* PbSrSc4O8 (P-31m): r²SCAN formation energy per atom -3.1 eV atom⁻¹
* Ag₂Sb₂MnSe₆ (C2/c, no. 15): r²SCAN formation energy per atom -0.3 eV atom⁻¹
* ordered HfS₁.₅Te₀.₅ (P3m1, no. 156): r2SCAN+rVV10 formation energy per atom -1.6 eV atom⁻¹
* AlZn₅Ag₂ (I4/mmm, no. 139), initialized in the I4/mmm phase: RPA@r2SCAN formation energy per atom 0.0 eV atom⁻¹
* TiSnNbS6 (P-31c): MS-PBEl (remark: doubtful: it includes the strain energy of another functional's geometry) formation energy per atom -0.8 eV atom⁻¹
* ZrGe (Pnma): RPA@r2SCAN formation energy per atom -0.9 eV atom⁻¹
* SrIn2CdCl6 (R3): DFT-LDA (remark: doubtful: it relaxed to a cell whose proportions differ from the given one's by over 8%) formation energy per atom -1.6 eV atom⁻¹
* Fe₃Se₃S (R3̄m, no. 166): r²SCAN formation energy per atom -0.3 eV atom⁻¹
* CuSrSb (P6₃/mmc, no. 194): r²SCAN formation energy per atom -0.8 eV atom⁻¹
* SrLi2InGe (I4mm): PET-OMAD-S (machine-learned potential) formation energy per atom -0.4 eV atom⁻¹
* Hf₅InN₄ (C2/m, no. 12): GGA-PBEsol formation energy per atom -1.0 eV atom⁻¹
* In₂Se₃S₂ (Cm, no. 8): GGA-PBEsol formation energy per atom -0.3 eV atom⁻¹